Computed values

formula & space group & functional & net moment [μB per atom] \\
\hline
Na$_2$CdSe$_2$ & I$\bar{4}$2d, no. 122 & r2SCAN+rVV10 & 0.00 \\